Calculated properties

Formula & Symmetry & Functional & Remark & Result \\
\hline
Pb$_2$CdI$_6$ & P-31m, No. 162 & rev-vdW-DF2 & - & elastic constant C13 7.59 GPa; elastic constant C33 16.74 GPa; elastic constant C44 4.61 GPa; Poisson's ratio (Hill average) 0.296 \\
NbMoN & P3m1, No. 156 & PBEsol & - & elastic constant C13 235.4 GPa; elastic constant C33 424.2 GPa; elastic constant C44 93.55 GPa; Poisson's ratio (Hill average) 0.330; longitudinal speed of sound in a polycrystal 6.611 km/s; transverse speed of sound in a polycrystal 3.330 km/s \\
V$_2$MnRu$_3$ & P4/mmm, No. 123 & PBEsol & not the ground state & elastic constant C13 172.0 GPa; elastic constant C33 342.8 GPa; elastic constant C44 111.7 GPa; largest spin moment on one atom 3.410 μB; Poisson's ratio (Hill average) 0.309; longitudinal speed of sound in a polycrystal 6.307 km/s \\
Co5Ag3 & P3m1 & PBEsol & - & elastic constant C13 100.2 GPa; elastic constant C33 270.5 GPa; elastic constant C44 40.33 GPa; largest spin moment on one atom 1.742 μB; Poisson's ratio (Hill average) 0.354 \\
Ru$_3$Rh$_2$Co$_7$ & P3m1, No. 156 & PBEsol & - & elastic constant C13 145.7 GPa; elastic constant C33 452.2 GPa; elastic constant C44 108.8 GPa; largest spin moment on one atom 1.736 μB; Poisson's ratio (Hill average) 0.288 \\
TiFe$_3$Al$_2$ & P4/mmm, No. 123 & PBEsol & - & elastic constant C13 134.2 GPa; elastic constant C33 311.9 GPa; elastic constant C44 113.0 GPa; largest spin moment on one atom 0.949 μB; Poisson's ratio (Hill average) 0.266; longitudinal speed of sound in a polycrystal 7.302 km/s \\
Fe3CoPt4 & P4/mmm & PBEsol & - & elastic constant C13 175.8 GPa; elastic constant C33 346.9 GPa; elastic constant C44 133.2 GPa; largest spin moment on one atom 2.889 μB; Poisson's ratio (Hill average) 0.295; longitudinal speed of sound in a polycrystal 4.975 km/s \\
Pd3Ni7 & P-6m2 & PBEsol & - & elastic constant C13 143.6 GPa; elastic constant C33 346.2 GPa; elastic constant C44 49.03 GPa; largest spin moment on one atom 0.775 μB; Poisson's ratio (Hill average) 0.354 \\
ZrInSn$_2$ & P4/mmm, No. 123 & PBEsol & - & elastic constant C13 49.49 GPa; elastic constant C33 165.8 GPa; elastic constant C44 27.91 GPa; Poisson's ratio (Hill average) 0.317; longitudinal speed of sound in a polycrystal 3.931 km/s; transverse speed of sound in a polycrystal 2.035 km/s \\
Co2PtNi2 & I4/mmm & PBEsol & - & elastic constant C13 196.6 GPa; elastic constant C33 305.7 GPa; elastic constant C44 145.7 GPa; largest spin moment on one atom 1.748 μB; Poisson's ratio (Hill average) 0.304; longitudinal speed of sound in a polycrystal 5.590 km/s \\
CdGaAsS & R3m, No. 160 & PBEsol & - & elastic constant C13 38.89 GPa; elastic constant C33 126.7 GPa; elastic constant C44 24.79 GPa; Poisson's ratio (Hill average) 0.302; longitudinal speed of sound in a polycrystal 4.522 km/s; transverse speed of sound in a polycrystal 2.406 km/s \\
Au3Zn & P-6m2 & PBEsol & - & elastic constant C13 134.1 GPa; elastic constant C33 236.7 GPa; elastic constant C44 36.39 GPa; Poisson's ratio (Hill average) 0.416; longitudinal speed of sound in a polycrystal 3.398 km/s; transverse speed of sound in a polycrystal 1.287 km/s \\
MgGa$_2$GeN$_4$ & I-42m, No. 121 & PBEsol & - & elastic constant C13 141.9 GPa; elastic constant C33 227.2 GPa; elastic constant C44 141.0 GPa; Poisson's ratio (Hill average) 0.272; longitudinal speed of sound in a polycrystal 7.515 km/s; transverse speed of sound in a polycrystal 4.206 km/s \\
Rh$_3$NiGa$_2$ & P4/mmm, No. 123 & PBEsol & - & elastic constant C13 190.3 GPa; elastic constant C33 293.5 GPa; elastic constant C44 107.9 GPa; largest spin moment on one atom 0.818 μB; Poisson's ratio (Hill average) 0.344; longitudinal speed of sound in a polycrystal 5.512 km/s \\
CaPtAl2 & R3m & PBEsol & - & elastic constant C13 30.30 GPa; elastic constant C33 80.47 GPa; elastic constant C44 33.57 GPa; Poisson's ratio (Hill average) 0.245; longitudinal speed of sound in a polycrystal 4.718 km/s; transverse speed of sound in a polycrystal 2.741 km/s \\
CoNiCu3 & I4mm & PBEsol & - & elastic constant C13 157.6 GPa; elastic constant C33 248.4 GPa; elastic constant C44 112.6 GPa; largest spin moment on one atom 1.614 μB; Poisson's ratio (Hill average) 0.316; longitudinal speed of sound in a polycrystal 5.640 km/s \\
ZrFeSb & P6$_3$mc, No. 186 & PBEsol & - & elastic constant C13 87.92 GPa; elastic constant C33 179.8 GPa; elastic constant C44 77.26 GPa; largest spin moment on one atom 1.039 μB; Poisson's ratio (Hill average) 0.292; longitudinal speed of sound in a polycrystal 5.195 km/s \\
ZrCrAlC & P-6m2, No. 187 & PBEsol & - & elastic constant C13 87.04 GPa; elastic constant C33 252.5 GPa; elastic constant C44 96.64 GPa; largest spin moment on one atom 1.201 μB; Poisson's ratio (Hill average) 0.230; longitudinal speed of sound in a polycrystal 6.559 km/s \\
TiAgAl2 & P4mm & PBEsol & - & elastic constant C13 103.2 GPa; elastic constant C33 108.8 GPa; elastic constant C44 81.31 GPa; Poisson's ratio (Hill average) 0.359; longitudinal speed of sound in a polycrystal 5.312 km/s; transverse speed of sound in a polycrystal 2.493 km/s \\
Sc$_2$MnGe$_2$ & P4/mbm, No. 127 & PBEsol & not the ground state & elastic constant C13 57.68 GPa; elastic constant C33 169.1 GPa; elastic constant C44 90.69 GPa; largest spin moment on one atom 2.585 μB; Poisson's ratio (Hill average) 0.192; longitudinal speed of sound in a polycrystal 5.898 km/s \\
MnFe2CoNi2 & P4/mmm & PBEsol & - & elastic constant C13 140.2 GPa; elastic constant C33 293.8 GPa; elastic constant C44 150.0 GPa; largest spin moment on one atom 2.193 μB; Poisson's ratio (Hill average) 0.253; longitudinal speed of sound in a polycrystal 6.008 km/s \\
HfMoN$_2$ & P-6m2, No. 187 & PBEsol & - & elastic constant C13 175.5 GPa; elastic constant C33 661.5 GPa; elastic constant C44 193.8 GPa; Poisson's ratio (Hill average) 0.241; longitudinal speed of sound in a polycrystal 6.995 km/s; transverse speed of sound in a polycrystal 4.086 km/s \\
FePt$_4$Ni$_3$ & I4/mmm, No. 139 & PBEsol & - & elastic constant C13 195.4 GPa; elastic constant C33 323.8 GPa; elastic constant C44 135.4 GPa; largest spin moment on one atom 3.109 μB; Poisson's ratio (Hill average) 0.309; longitudinal speed of sound in a polycrystal 4.940 km/s \\
Fe$_3$RhCo$_2$ & P4/mmm, No. 123 & PBEsol & - & elastic constant C13 196.5 GPa; elastic constant C33 274.4 GPa; elastic constant C44 139.1 GPa; largest spin moment on one atom 2.925 μB; Poisson's ratio (Hill average) 0.322; longitudinal speed of sound in a polycrystal 6.077 km/s \\